{"formula": "rhombohedral BaCaBiSbO6", "sg": "R3, rhombohedral", "xc": "r2SCAN meta-GGA", "static dielectric constant κ": 23.6}
{"formula": "Mo2SSe2Te", "sg": "Pm", "case": "+2% biaxial strain in the (001) plane", "xc": "HISS", "calculated minimum vertical band gap [eV]": 1.730}